PET-OMat-S (machine-learned potential) run on RuCuAl4 (I422) finished: lowest optical phonon at the zone centre (negative if imaginary) = 101.7 cm⁻¹
PET-OMAD-S+D3(BJ) (machine-learned potential) run on orthorhombic ordered W0.5Mo0.5Se1.5Te0.5 (Pmn21, orthorhombic) finished: lowest optical phonon at the zone centre (negative if imaginary) = 30.80 cm⁻¹
PET-MAD-S 1.6 (machine-learned potential) run on tetragonal lanthanum yttrium silicide LaYSi (I4/mmm, tetragonal) finished: lowest optical phonon at the zone centre (negative if imaginary) = 60.51 cm⁻¹
PET-MAD-S 1.6+D3(BJ) (machine-learned potential) run on trigonal Zn2PBr (P3m1, trigonal) finished: lowest optical phonon at the zone centre (negative if imaginary) = 53.95 cm⁻¹
SevenNet-l3i5+D3(BJ) (machine-learned potential) run on rhombohedral SnSb2Se2Te2 (R3m, rhombohedral) finished: lowest optical phonon at the zone centre (negative if imaginary) = 39.08 cm⁻¹
PET-MAD-S 1.6 (machine-learned potential) run on tetragonal AgCuIn4 intermetallic (I422, tetragonal) finished: lowest optical phonon at the zone centre (negative if imaginary) = 49.34 cm⁻¹
PET-OMAD-S (machine-learned potential) run on orthorhombic ordered Hf0.5Ti0.5Si2 (Amm2, orthorhombic) finished: lowest optical phonon at the zone centre (negative if imaginary) = 152.8 cm⁻¹
GGA-PBEsol run on ScVNO (R3m) (remark: doubtful) finished: lowest optical phonon at the zone centre (negative if imaginary) = 240.2 cm⁻¹
GGA-PBE run on orthorhombic ordered LiTa0.5Nb0.5O3 (Amm2, orthorhombic) finished: lowest optical phonon at the zone centre (negative if imaginary) = 73.85 cm⁻¹, mean electronic relative permittivity = 3.299, long-wavelength refractive index (mean over directions) = 1.816
GGA-PBEsol run on orthorhombic ordered Ta0.5Nb0.5As (Imm2, orthorhombic) finished: lowest optical phonon at the zone centre (negative if imaginary) = 133.9 cm⁻¹
PET-OMat-S (machine-learned potential) run on trigonal ordered Sn0.5Ge0.25Si0.25 (P3m1, trigonal) finished: lowest optical phonon at the zone centre (negative if imaginary) = 36.21 cm⁻¹
PET-MAD-S 1.6+D3(BJ) (machine-learned potential) run on Ga2TeSe (P63mc) finished: lowest optical phonon at the zone centre (negative if imaginary) = 12.62 cm⁻¹